Simulation summary

Calculations on Ga₅VTi₄ [P4/mmm] with DFT-r2SCAN yield a Vzz at the V nucleus of 0.02 ×10²¹ V/m².
Calculations on Ga₄Pt₂Ba [Immm] with DFT-r2SCAN yield a Ga–Ga nearest-neighbor distance of 2.60 Å, a shortest Pt–Ga bond length of 2.60 Å and a shortest Ba–Ga bond length of 3.31 Å.
With r2SCAN+rVV10, we obtain for Ge3TeSe2 [P21/m] a shear modulus of 15.9 GPa, a modulus of elasticity of 40.3 GPa, a ν of 0.27, a density ρ of 5.62 g/cc, a K of 26.7 GPa and a universal anisotropy of 2.6.
With DFT-r2SCAN, we obtain for MgPrSi₂ [I4₁/amd] a Si–Si nearest-neighbor distance of 2.32 Å, a shortest Mg–Si bond length of 2.77 Å and a shortest Pr–Si bond length of 3.12 Å.
Calculations on Zn₂Au₂AgMg [P-3m1] with DFT-r2SCAN yield an absorption cross section per unit volume of a small sphere in water from 400 to 700 nm of 16 μm²/μm³ and an absorption cross section per unit volume of a small sphere in water from 700 to 1350 nm of 1.6 μm²/μm³.
Calculations on PtK₂Br₄ [P4/mmm] with r2SCAN+rVV10 yield an ab-plane effective electron mass of 0.49 mₑ and an electron effective mass along the c axis of 4.7 mₑ.
Calculations on C₂H₁₀BGa [P2₁2₁2₁] with r2SCAN+rVV10 yield an electron m* (∥ b) of 2.7 mₑ, an electron effective mass along a of 5.4 mₑ and an electron effective mass along the c axis of 6.5 mₑ.
Calculations on AlPt₃Fe [C2/c] with DFT-r2SCAN yield a ΔEf of -0.63 eV/atom.